Calculations on gaseous Zr(NEtMe)2⁺ (doublet, rearranged, cation of: bis(ethylmethylamido)zirconium) with ωB97X-D3(BJ) yield a Hirshfeld charge on the Zr atom of 0.65 e and a Hirshfeld spin population on the Zr atom of 0.93. Calculations on gaseous Zr(NEtMe)3 (name: tris(ethylmethylamido)zirconium) with ωB97X-D3(BJ) yield a Hirshfeld charge on the Zr atom of 0.44 e, a least positive Hirshfeld charge on one ethylmethylamido ligand of -0.15 e, a most positive Hirshfeld charge on one ethylmethylamido ligand of -0.14 e, a Hirshfeld spin population on the Zr atom of 0.86 and a Hirshfeld spin population on each ethylmethylamido ligand of 0.04. Calculations on gaseous Zr(tBu)Cl3⁺ (doublet, cation of: (tert-butyl)trichlorozirconium) with ωB97X-D3(BJ) yield a Hirshfeld charge on the Zr atom of 0.66 e, a Hirshfeld charge on the tert-butyl ligand of 0.61 e, a Hirshfeld charge on each Cl atom of -0.09 e, a Hirshfeld spin population on the Zr atom of 0.18, a Hirshfeld spin population on the tert-butyl ligand of 0.78 and a lowest Hirshfeld spin population on one Cl atom of 0.00. Calculations on gaseous ZrF4(NH3) (name: amminetetrafluorozirconium) with ωB97X-D3(BJ) yield a Hirshfeld charge on the Zr atom of 0.90 e, a Hirshfeld charge on each F atom of -0.29 e and a Hirshfeld charge on the ammine ligand of 0.26 e.